First-principles data

formula	symmetry	functional	phonon free energy F_ph(50 K) [meV per atom]	phonon free energy F_ph(100 K) [meV per atom]	phonon free energy F_ph(200 K) [meV per atom]	phonon free energy F_ph(298 K) [meV per atom]	phonon free energy F_ph(600 K) [meV per atom]	phonon free energy F_ph(1000 K) [meV per atom]
Sr6Mn5O15	R32, no. 155	r²SCAN+U	61	59	48	30	-64	-245
LiLa4CoO8	Cmmm, no. 65	r²SCAN+U	54	52	40	20	-82	-273